Simulation summary

yttrium oxide (Pbcn) by DD-r2SCANH => computed bandgap energy 7.1 eV; vs expt.: Y2O3 (cubic, Ia-3): band gap 5.6 eV
TiMn2Ga (Fm-3m), on the lattice of WMn2Ga by PBEsol (remark: without LO-TO splitting) => ω_max(Γ) 298 cm-1